| Compound | Symmetry | System | Method | Remark | Result |
|---|---|---|---|---|---|
| tetragonal Ga2AlBAs4 | I-42m | - | PBEsol+D3(BJ) | doubtful: it includes the strain energy of another functional's geometry | energy of formation -0.16 eV per atom |
| Rb2CsIrCl6 | I4/m | - | HSE06 | - | volume 33.0 Å³ per atom |
| orthorhombic La2RuPd | Amm2 | - | PET-OMat-S (machine-learned potential) | - | volume 24.6 Å³ per atom |
| orthorhombic Hf3Rh6Zn2Ga | Immm | at a pressure of 5 GPa | PBEsol | - | volume 14.6 Å³ per atom |